Simulation summary

Compound & Symmetry & System & Method & Result \\
\hline
rhombohedral La5 Sb8 Y3 & R-3m & +2.25% biaxial strain in the (0001) plane, other dimensions held & PET-OMAD-S (machine-learned potential) & energy relative to the unstrained cell 10.41 meV/atom; mean in-plane stress, positive in tension 2.238 GPa \\
orthorhombic Al2 Cu1 Ni2 Pt1 & Amm2 & -1.6% uniaxial strain along [001] & EAM (force field) & energy relative to the unstrained cell 0.685 meV/atom; uniaxial stress, positive in tension -0.985 GPa \\
C14 TaCo2 & - & +3.6% biaxial strain in the (10-10) plane, other dimensions held & EAM (force field) & energy relative to the unstrained cell 41.47 meV/atom; mean in-plane stress, positive in tension 13.02 GPa \\
Ag3AuCd2O8 & P-1 & -1.2% biaxial strain in the (010) plane & r2SCAN & energy relative to the unstrained cell 2.314 meV/atom; mean in-plane stress, positive in tension -2.300 GPa \\